DFT results

| crystal | symmetry | case | functional | remark | substitution energy E_sub [eV] |
|---|---|---|---|---|---|
| CdZn2Se2Te | Cm | Cl substituting for Se (next to 4 Zn), 1 in 12 | r2SCAN | doubtful | 1.3 |
| Ag4InBi | F-43m | Pb substituting for In, 1 in 4 | LAK | doubtful: it includes the strain energy of another functional's geometry | -0.1 |
| Mo3VS3Te5 | P1 | Ta-for-Mo substitution (site 1 of 3), substitution level 1/6 | HSE06 | doubtful: it includes the strain energy of another functional's geometry | -0.8 |
| NbPtSi | Pnma | Ir-for-Pt substitution, substitution level 1/8 | TM | doubtful: it includes the strain energy of another functional's geometry | -0.2 |
| epsilon-InSe | - | Mo-for-In substitution (site 2 of 2), substitution level 1/16 | r2SCAN | doubtful: it includes the strain energy of another functional's geometry | 2.8 |
| Ti6N | P-31m | C-for-N substitution, substitution level 1/4 | HSE06 | - | 2.2 |
| Ti5Sn3 | P63/mcm | Ta substituting for Ti (15-fold site), 1 in 20 | r2SCAN | - | 0.9 |
| Ag2CuPS4 | I-4 | Ge-for-P substitution, substitution level 1/4 | r2SCAN | - | 0.1 |
| CaNi4AsP2 | P4/mmm | Se-for-P substitution, substitution level 1/8 | PBEsol | - | 0.7 |
| Ga2AlAsSe3 | Cm | Ge-for-Al substitution, substitution level 1/6 | HSE06 | doubtful | 2.6 |
| chalcopyrite CdSnAs2 | - | Y-for-Cd substitution, substitution level 1/8 | HSE06 | doubtful: it includes the strain energy of another functional's geometry | -0.9 |
| trigonal BaSi2 | - | W-for-Ba substitution, substitution level 1/9 | r2SCAN+SOC | - | 4.5 |
| MoCoGa | F-43m | Re substituting for Mo, 1 in 8 | PBEsol | doubtful | 0.8 |
| Sc4CoAl3 | P4/mmm | Ru-for-Co substitution, substitution level 1/4 | optPBE-vdW | - | -0.6 |
| CaCo4P2 | P42/mnm | Y-for-Ca substitution, substitution level 1/4 | r2SCAN | - | -1.1 |
| MgSnGe2O6 | R3 | Ga-for-Ge substitution (site 2 of 2), substitution level 1/8 | r2SCAN | - | 0.7 |
| TaMoSi | P-62m | Mn-for-Mo substitution, substitution level 1/9 | r2SCAN+rVV10 | - | 0.4 |
| CuAsTe3 | P21 | Bi substituting for As, 1 in 8 | r2SCAN+SOC | doubtful: it includes the strain energy of another functional's geometry | -0.6 |
| Ba2HfOS3 | Immm | As-for-S substitution (next to 1 Hf), substitution level 1/15 | r2SCAN | - | 3.0 |
| CaCu2Ga3 | P6/mmm | Pd substituting for Cu, 1 in 12 | PBEsol | - | -1.0 |
| ZrTi5NbN7 | Cm | Se-for-N substitution (site 1 of 7), substitution level 1/21 | HSE06 | - | 4.2 |
| Co2HfSi2 | I4/mmm | Na-for-Hf substitution, substitution level 1/5 | LDA | doubtful: it includes the strain energy of another functional's geometry | 2.8 |
| wurtzite CdSe | P63mc | Hg-for-Cd substitution, substitution level 1/18 | TM | doubtful: it includes the strain energy of another functional's geometry | 0.8 |
| TiHf2TaSe8 | C2/m | Te-for-Se substitution (next to 1 Hf and 2 Ta), substitution level 1/24 | r2SCAN+D3(BJ) | - | 0.8 |
| VIr6Rh | P4/mmm | Ta-for-vanadium substitution, substitution level 1/4 | PET-OMAD-S (machine-learned potential) | - | -0.4 |
| W4MoO12 | I4/mmm | Ta substituting for W, 1 in 8 | PBEsol | doubtful | -2.5 |
| Ga3Al3P4As2 | P-4m2 | Sn-for-Ga substitution (next to 4 As), substitution level 1/12 | LDA | doubtful: it includes the strain energy of another functional's geometry | 1.5 |
| Hf2Sn2S3Se5 | P3m1 | As-for-Se substitution (site 3 of 5), substitution level 1/15 | vdW-DF3-opt1 | doubtful: it includes the strain energy of another functional's geometry | 2.0 |
| Pt3In2 | P63/mmc | Co substituting for Pt, 1 in 24 | PBEsol | - | 1.3 |
| A15 Cr3Si | - | Cd-for-Cr substitution, substitution level 1/24 | HSE06 | - | 3.5 |
| MgAg2SiS4 | I-42m | Ga-for-Si substitution, substitution level 1/4 | r2SCAN | - | 0.8 |
| Ba4ZnIn2 | I4/mmm | Pb-for-In substitution, substitution level 1/8 | optB88-vdW | doubtful: it includes the strain energy of another functional's geometry | -0.4 |